Calculated properties

6H-ZnS (space group P63mc), Hg substituting for Zn (site 1 of 3), 4.17% Hg / DD-r²SCANH / calculated maximum bandgap in the neighbourhood of the Fermi energy: 3.591 eV / calculated HOMO-LUMO energy gap ΔE_HL: 3.591 eV; vs observed: undoped ZnS (6H, P63mc): band gap 3.84 eV